DFT results

Q: What does PW91 give for the (001) surface of rock-salt InN [Fm-3m] (7.0 Å film)?
A: The E_vac − EF is 4.24 eV.

Task: estimate the PBE+D3(BJ) result for the neutral point defect V_Se in trigonal selenium [P3_121] (27-atom supercell) (remark: doubtful: the moment doesn't fit the electron count, so bands are partly filled on this k-mesh).
Answer: total spin magnetic moment of the cell 0.525 μ_B and largest local spin magnetic moment μ_spin 0.070 μ_B

Task: estimate the DFT-PBE result for trigonal ordered InP0.5Sb0.5 (11-20) [P3m1] (8.9 Å thin film).
Answer: electron affinity (EA) 3.96 eV

Task: estimate the PBE+D3(BJ) result for monoclinic TiSnSe4 [P2/m].
Answer: electronic density of states near the Fermi level (within about 0.2 eV) 0.287 states/eV per atom